Relaxed structures from a DFT study of an O vacancy near the interface of HfO2 on GaN(0001)

They can include metastable forms and reference structures, such as a clean host or a free molecule. Learned potentials proposed many of the starting structures, and made any amorphous part.

A periodic cell (Ga150H8Hf72N150O145, charge +2), relaxed in HSE06:
525
Lattice="11.037 11.47 0 -11.92 11.47 0 0.3635 -0.1144 23.3649" pbc="T T T"
N -1.683 19.342 0.048
N -2.55 2.594 0.056
N 2.551 3.969 0.115
N -0.52 4.714 0.129
N -6.587 6.372 0.101
N 1.816 7.02 0.14
N -1.241 7.87 0.1
N 0.982 10.249 0.123
N -10.503 10.253 0.089
N -5.21 11.894 0.084
N 6.25 11.888 0.089
N -2.982 14.074 0.082
N 5.339 14.807 0.061
N -6.163 14.853 0.081
N 2.121 15.443 0.129
N -0.937 16.189 0.139
N 1.395 18.492 0.147
N 0.56 1.592 0.17
N 4.869 6.388 0.159
N -4.487 8.635 0.209
N 6.995 8.631 0.211
N -7.319 9.341 0.205
N 0.112 13.054 0.181
N -3.483 5.63 0.266
N 4.145 9.337 0.256
N -2.16 10.926 0.335
N 9.315 10.923 0.323
N -3.915 17.102 0.264
N -8.266 12.446 0.357
N 3.217 12.436 0.406
Ga 4.352 4.564 0.741
Ga 0.54 8.42 0.717
Ga -2.672 9.078 0.736
Ga 3.936 16.024 0.717
Ga 0.094 19.896 0.68
Ga -3.098 20.541 0.729
Ga -0.765 2.905 0.808
Ga 1.244 5.255 0.799
Ga -1.657 6.099 0.823
Ga -5.649 10.079 0.848
Ga -8.695 10.592 0.754
Ga 2.778 10.589 0.807
Ga -3.447 12.317 0.794
Ga 8.027 12.306 0.779
Ga -1.201 14.383 0.826
Ga -4.389 15.257 0.785
Ga 7.102 15.251 0.779
Ga 0.816 16.738 0.818
Ga -2.084 17.587 0.806
Ga -4.853 6.857 0.944
Ga 3.511 7.59 0.935
Ga 5.838 10.079 0.865
Ga -6.544 13.095 0.872
Ga 4.94 13.079 0.912
Ga -9.687 13.663 0.902
Ga 1.789 13.66 0.912
Ga 3.115 19.073 0.891
Ga -0.355 11.386 1.004
Ga -5.283 18.323 0.966
Ga -0.79 22.858 0.979
N -3.909 3.811 2.748
N 4.434 4.574 2.729
N 0.507 8.39 2.716
N -2.602 9.135 2.729
N -8.756 10.664 2.747
N 8.019 12.229 2.747
N 4.003 16.037 2.711
N 0.065 19.861 2.69
N -3.041 20.601 2.723
N -0.809 3 2.778
N 1.348 5.316 2.762
N -1.706 6.098 2.775
N -4.818 6.854 2.845
N 3.564 7.616 2.846
N -5.658 9.976 2.796
N 5.821 9.971 2.809
N 2.72 10.661 2.784
N -3.457 12.234 2.756
N -6.548 13.011 2.801
N 4.931 13.006 2.83
N -9.658 13.726 2.832
N 1.818 13.724 2.841
N -1.249 14.472 2.79
N -4.353 15.285 2.754
N 0.913 16.786 2.768
N -2.146 17.57 2.765
N 3.136 19.087 2.813
N -0.38 11.414 2.894
N -5.26 18.323 2.861
N -0.82 22.885 2.874
Ga -2.581 2.531 3.407
Ga 2.687 4.057 3.41
Ga -0.401 4.797 3.412
Ga -3.462 5.586 3.425
Ga 4.882 6.33 3.443
Ga 1.782 7.099 3.42
Ga -1.262 7.891 3.387
Ga -4.354 8.665 3.412
Ga 7.131 8.662 3.42
Ga -7.427 9.418 3.4
Ga 4.052 9.414 3.425
Ga 0.971 10.134 3.445
Ga -2.178 10.912 3.42
Ga 9.307 10.911 3.406
Ga -5.215 11.744 3.429
Ga 6.271 11.738 3.442
Ga -8.317 12.445 3.405
Ga 3.158 12.445 3.427
Ga -3.025 14.006 3.414
Ga -6.131 14.804 3.401
Ga 5.355 14.804 3.403
Ga 2.253 15.527 3.404
Ga -0.842 16.273 3.412
Ga -3.899 17.055 3.432
Ga 4.444 17.801 3.425
Ga 1.351 18.578 3.393
Ga -1.696 19.361 3.379
Ga 0.535 21.606 3.415
Ga 0.497 1.747 3.459
Ga 0.054 13.218 3.474
N -1.702 19.353 5.35
N 0.499 1.762 5.398
N 2.705 4.067 5.369
N -0.386 4.818 5.375
N -3.464 5.593 5.375
N 4.91 6.354 5.387
N 1.812 7.111 5.38
N -1.262 7.885 5.357
N -4.347 8.649 5.367
N 7.134 8.646 5.373
N -7.431 9.405 5.356
N 4.048 9.402 5.378
N 0.952 10.156 5.396
N -2.155 10.927 5.372
N 9.328 10.925 5.361
N -5.218 11.711 5.37
N 6.265 11.705 5.38
N -8.317 12.459 5.356
N 3.159 12.456 5.373
N 0.054 13.231 5.41
N -3.022 13.999 5.377
N 8.461 13.996 5.37
N -6.116 14.783 5.355
N 5.366 14.779 5.353
N 2.266 15.532 5.362
N -0.83 16.288 5.375
N -3.906 17.063 5.382
N 4.469 17.822 5.37
N 1.372 18.582 5.357
N 0.514 21.627 5.37
Ga 2.278 2.269 5.981
Ga -0.816 3.042 6.029
Ga 4.474 4.574 6.001
Ga 1.376 5.331 6.018
Ga -1.698 6.106 6.009
Ga -4.799 6.87 6.001
Ga 6.68 6.869 6.012
Ga 3.582 7.627 6.015
Ga 0.491 8.379 6.03
Ga -2.587 9.149 6.023
Ga 8.896 9.148 6.018
Ga -5.67 9.922 5.996
Ga 5.812 9.916 6.009
Ga -8.756 10.674 5.99
Ga 2.723 10.669 6.011
Ga -0.387 11.436 6.005
Ga 11.098 11.435 5.988
Ga -3.458 12.21 6.015
Ga 8.027 12.207 6.012
Ga -6.548 12.983 5.969
Ga 4.933 12.979 5.971
Ga 1.833 13.738 5.986
Ga -1.263 14.514 6.034
Ga -4.347 15.277 6
Ga 7.137 15.276 5.991
Ga 4.035 16.042 5.988
Ga 0.935 16.803 6.001
Ga -2.14 17.576 6.012
Ga 3.141 19.099 5.99
Ga 0.054 19.852 6.011
N 2.288 2.275 7.928
N 4.491 4.58 7.946
N -5.672 9.916 7.945
N -8.757 10.679 7.938
N 11.104 11.455 7.942
N -6.532 12.97 7.91
N 4.948 12.961 7.912
N 1.839 13.738 7.932
N 7.15 15.272 7.943
N 4.051 16.041 7.93
N -0.798 3.053 8.003
N 1.387 5.34 7.987
N -1.698 6.107 7.974
N -4.799 6.877 7.962
N 6.677 6.877 7.974
N 3.585 7.631 7.982
N 0.489 8.383 7.99
N -2.582 9.159 7.982
N 8.9 9.156 7.976
N 5.81 9.907 7.957
N 2.724 10.67 7.961
N -0.381 11.455 7.958
N -3.45 12.198 7.969
N 8.036 12.196 7.965
N -1.249 14.52 8.009
N -4.335 15.275 7.955
N 0.941 16.804 7.971
N -2.143 17.575 7.977
N 3.141 19.098 7.954
N 0.05 19.855 7.971
Ga -8.295 12.472 8.531
Ga 3.181 12.469 8.531
Ga -6.114 14.748 8.536
Ga 5.372 14.744 8.519
Ga 2.289 15.52 8.534
Ga 0.541 1.752 8.584
Ga 2.732 4.053 8.553
Ga -0.378 4.855 8.637
Ga -3.471 5.601 8.574
Ga 4.912 6.361 8.612
Ga 1.826 7.127 8.622
Ga -4.35 8.666 8.624
Ga 7.138 8.66 8.633
Ga -7.431 9.412 8.585
Ga 4.058 9.409 8.616
Ga 0.942 10.183 8.569
Ga -2.125 10.931 8.639
Ga 9.366 10.927 8.626
Ga -5.227 11.691 8.58
Ga 6.26 11.682 8.576
Ga 0.089 13.223 8.595
Ga -3.028 13.98 8.581
Ga 8.462 13.981 8.569
Ga -0.824 16.32 8.633
Ga -3.919 17.072 8.588
Ga 4.468 17.828 8.581
Ga 1.382 18.592 8.596
Ga -1.717 19.354 8.64
Ga 0.507 21.654 8.556
Ga -1.282 7.884 8.65
N 5.384 14.72 10.447
N 2.771 4.047 10.495
N -3.493 5.595 10.526
N -7.441 9.418 10.543
N 0.939 10.2 10.506
N -5.214 11.678 10.529
N 6.279 11.661 10.522
N -8.267 12.48 10.457
N 3.207 12.474 10.459
N 8.471 13.966 10.541
N -6.108 14.73 10.465
N 2.327 15.506 10.473
N -3.946 17.07 10.542
N 4.445 17.825 10.549
N 0.506 21.668 10.494
N 0.579 1.767 10.562
N 4.889 6.368 10.589
N 1.813 7.132 10.615
N -1.288 7.885 10.614
N -4.359 8.683 10.578
N 7.141 8.675 10.587
N 4.061 9.423 10.589
N -2.098 10.943 10.607
N 9.398 10.934 10.591
N 0.122 13.24 10.578
N -3.027 13.963 10.556
N -0.812 16.331 10.649
N 1.366 18.587 10.583
N -1.72 19.352 10.603
N -0.363 4.872 10.652
Ga -4.374 15.264 11.043
Ga 7.117 15.259 11.025
Ga 2.383 2.27 11.117
Ga -0.783 3.039 11.051
Ga 4.533 4.537 11.128
Ga 1.478 5.291 11.144
Ga -4.807 6.901 11.122
Ga 0.471 8.454 11.13
Ga -8.762 10.721 11.076
Ga 2.712 10.716 11.076
Ga 8.026 12.149 11.127
Ga 4.972 12.953 11.124
Ga 1.932 13.738 11.102
Ga -1.25 14.508 11.071
Ga 4.093 15.997 11.093
Ga 1.033 16.751 11.119
Ga 0.04 19.92 11.111
Ga 6.673 6.912 11.178
Ga 3.579 7.666 11.224
Ga 11.153 11.452 11.242
Ga -3.475 12.151 11.163
Ga -6.518 12.964 11.159
Ga 3.133 19.127 11.173
Ga -1.776 6.125 11.302
Ga -2.601 9.166 11.337
Ga 8.899 9.165 11.334
Ga -5.701 9.945 11.252
Ga 5.82 9.931 11.284
Ga -0.34 11.452 11.251
Ga -2.216 17.595 11.286
O -0.836 2.826 12.91
H -2.633 9.264 12.894
H 8.864 9.254 12.899
O -8.96 11.035 12.863
O 2.501 10.988 12.87
O 4.958 12.672 12.923
O -1.339 14.292 12.933
O -4.42 15.18 12.912
O 7.092 15.163 12.897
O 4.376 15.687 12.921
O 1.64 16.732 12.933
O 2.529 2.389 13.016
O 2.084 5.301 12.962
O -5.06 6.913 12.969
O 6.404 6.976 13.037
O 0.632 8.638 13.009
O 7.922 12.115 13.036
O -6.539 12.759 12.966
O 2.072 13.829 13.005
O -7.093 15.756 12.968
O 0.206 20.093 12.988
O -2.226 6.229 13.084
O 3.401 7.91 13.135
O -5.826 9.94 13.119
O -11.566 11.557 13.119
O -0.107 11.562 13.135
O -3.612 12.121 13.095
O -2.677 17.71 13.062
O 2.965 19.338 13.062
O 5.857 9.837 13.178
Hf 8.415 13.964 13.841
Hf 1.513 7.054 13.922
Hf -3.132 13.98 13.903
Hf 1.12 18.516 13.876
Hf 0.723 1.934 13.967
Hf -5.028 5.114 14.042
Hf 0.246 13.422 13.96
Hf 3.462 12.308 14.096
Hf -5.458 16.63 14.072
Hf -6.325 8.056 14.162
Hf -7.997 12.316 14.16
Hf 5.074 8.069 14.276
Hf -10.233 10.199 14.322
Hf 2.927 15.823 14.312
Hf 3.364 4.379 14.36
Hf 1.201 10.21 14.35
Hf -4.611 11.107 14.597
Hf 6.886 11.168 14.56
O 4.279 17.509 14.589
O -0.043 5.977 14.694
O 4.718 6.077 14.652
O -0.465 17.455 14.671
Hf -2.05 6.176 15.017
O -4.653 9.032 14.97
Hf -2.466 17.66 14.989
O -2.474 4.079 15.05
O -3.064 15.638 15.06
O 1.514 3.425 15.18
O -8.388 10.472 15.16
O 3.063 10.513 15.199
O -10.031 12.297 15.16
O 1.417 12.309 15.166
O 1.055 14.883 15.167
O -1.017 1.794 15.337
O 2.403 5.933 15.445
O 5.125 11.877 15.435
O 7.318 13.163 15.428
O -1.474 13.392 15.383
O 3.56 13.982 15.415
O 2.004 17.355 15.41
O 1.059 19.756 15.448
O 1.377 8.3 15.508
O -6.347 11.872 15.546
O -4.188 13.221 15.512
O -7.921 14.028 15.47
O -4.046 6.266 15.554
O 6.287 9.395 15.604
O -4.484 17.979 15.577
O 5.598 15.53 15.714
O -0.179 10.208 15.811
O 8.483 10.647 15.819
O -5.875 15.637 15.775
O -0.565 21.615 15.805
O -2.95 10.779 15.879
O -7.161 8.391 16.094
O -1.817 7.939 16.228
O 4.108 8.388 16.152
O -2.208 19.407 16.208
Hf 0.684 4.926 16.33
Hf 0.286 16.404 16.312
Hf 7.912 8.792 16.649
Hf 5.581 13.69 16.598
Hf -3.656 8.888 16.66
Hf 10.296 11.629 16.652
Hf -1.232 11.693 16.665
Hf -5.926 13.719 16.689
Hf -7.289 10.398 16.849
Hf 4.249 10.47 16.806
O -1.906 16.74 16.82
Hf -2.101 3.1 16.878
O -1.495 5.216 16.877
Hf -2.578 14.667 16.912
Hf 2.118 13.623 16.966
Hf -9.427 13.681 17.038
Hf 2.581 18.584 16.973
Hf 2.896 7.122 17.065
Hf -0.045 8.614 17.188
O -5.257 10.17 17.15
Hf -0.368 20.023 17.185
O 4.612 5.872 17.327
O 2.018 15.692 17.343
O 4.208 17.261 17.28
O 2.407 4.368 17.379
Hf -4.801 5.444 17.396
Hf -5.294 16.968 17.392
O 0.43 18.064 17.393
O -0.07 3.469 17.49
O 0.657 6.573 17.532
O 0.848 1.109 17.559
O 0.393 12.768 17.556
O 7.077 14.859 17.555
O -4.398 14.961 17.581
O -8.372 12.006 17.692
O 5.779 11.808 17.83
O 3.083 11.916 17.754
O -0.534 15.212 17.755
O 1.655 20.375 17.845
O -4.576 7.499 17.868
O 6.797 7.556 17.902
O 1.93 8.857 17.96
O 9.346 12.854 18.019
O -2.105 12.973 18.049
O 4.088 14.18 18.08
O -7.508 14.31 18.104
O -0.881 10.261 18.181
O -1.401 21.599 18.155
O -5.806 12.414 18.333
O 7.976 9.682 18.521
O -3.291 9.588 18.674
O 4.521 9.636 18.697
Hf 3.819 4.725 18.808
O -3.096 5.803 18.81
Hf 3.378 16.161 18.799
O -3.485 17.37 18.759
Hf -1.128 5.676 18.852
O -7.072 9.896 18.859
Hf -1.529 17.06 18.869
O 2.657 18.155 19.039
O 3.049 6.708 19.126
O -1.118 7.697 19.115
O -1.148 19.056 19.057
Hf 0.046 2.246 19.166
Hf -5.106 10.589 19.167
Hf -0.435 13.746 19.206
O 5.412 16.307 19.23
O -6.047 16.356 19.246
O 2.099 2.716 19.302
Hf 6.274 10.593 19.359
O 1.88 14.155 19.409
O -1.377 3.746 19.579
Hf -7.592 12.62 19.597
Hf -3.578 7.615 19.692
Hf -8.61 8.915 19.709
Hf 2.863 8.946 19.721
Hf 3.616 12.727 19.724
O -1.936 15.166 19.669
Hf -4.235 19.012 19.746
Hf 9.576 10.522 19.88
Hf -1.842 10.485 19.959
O -0.118 0.545 20.268
O 2.389 10.775 20.344
O -0.515 12.046 20.332
O -5.049 8.928 20.427
O -9.198 10.668 20.358
O -3.562 11.65 20.431
O 7.816 11.659 20.468
O 6.382 8.931 20.558
O -6.209 11.542 20.734
O 5.168 11.631 20.686
O -6.391 13.971 20.684
O 5.045 14.008 20.682
O 0.959 16.596 20.741
O -2.884 20.141 20.713
O 1.337 5.094 20.79
O 1.334 7.905 20.833
O 0.948 19.39 20.89
O 3.884 4.684 20.956
O -1.418 5.905 21.049
O -2.453 8.756 21.01
O 3.482 16.195 20.975
O -1.849 17.367 21.036
O -7.457 7.911 21.105
Hf 5.682 15.939 21.144
O -4.594 6.473 21.16
O 3.965 7.949 21.158
O -0.314 9.866 21.234
O 7.463 14.887 21.244
Hf -5.806 15.851 21.172
O -5.106 17.905 21.219
Hf -1.062 19.309 21.202
O -0.878 21.353 21.241
O 0.164 2.818 21.265
Hf -0.658 7.84 21.314
O -8.995 12.93 21.3
O -0.26 14.357 21.262
O -4.023 14.883 21.294
Hf 2.607 6.438 21.411
O 2.455 12.948 21.439
Hf 2.112 3.322 21.454
Hf -4.834 12.809 21.504
Hf 1.666 14.855 21.497
Hf 2.22 17.925 21.456
Hf -1.482 3.922 21.641
Hf -10.517 11.394 21.602
Hf 6.594 12.918 21.553
Hf 0.982 11.399 21.651
Hf -1.964 15.4 21.687
Hf -5.689 8.039 22.067
Hf 5.699 8.01 22.182
H -3.216 5.752 22.641
H -3.679 17.232 22.645
H -1.697 10.813 22.691
H 9.791 10.798 22.679
H -7.958 12.437 22.706
H 3.539 12.414 22.757
